We ran HISS+SOC on the (110) surface of Y3Au4Ga2 [C2/m] (8.2 Å film) (remark: doubtful: it includes the strain energy of another functional's geometry) and found that its surface energy per unit area is 1.5 J m-2.
When the Mg5Y(10-10) surface [R32, rhombohedral] (9.6 Å film) is calculated with DFT-HSE06 (remark: doubtful: it includes the strain energy of another functional's geometry), the surface energy per unit area is 0.8 J m-2.